Compound & Functional & Remark & Result \\
\hline
AgInS$_2$(101)/CuGaSe$_2$(101), fit 2 & DFT-HSE06 & not checked against measurements & valence-band edge of AgInS$_2$ above that of CuGaSe$_2$ -0.71 eV; conduction-band edge of AgInS$_2$ above that of CuGaSe$_2$ -0.63 eV \\
As$_2$Se$_3$(010)/RbI(110) & r²SCAN+rVV10 with HSE06 band edges & - & valence-band edge of As$_2$Se$_3$ above that of RbI 0.57 eV; conduction-band edge of As$_2$Se$_3$ above that of RbI -2.07 eV \\